At the PBEsol level, an In_Mg center (16-fold site) in Mg16ScAl12 (I-43m) (1 of 16 replaced) shows a N(E) within ~0.4 eV of E_F of 0.400 states/eV per atom. According to r2SCAN, Ti4C3N (R-3m) has a N(E) within ~0.4 eV of E_F of 0.198 states/eV per atom. At the vdW-DF-cx level, a Zn_Ge center in WGeSi (I4mm) (1 of 9 replaced) shows a N(E) within ~0.4 eV of E_F of 0.241 states/eV per atom. According to LDA, ZrSeTe (P-6m2) has a N(E) within ~0.4 eV of E_F of 0.542 states/eV per atom.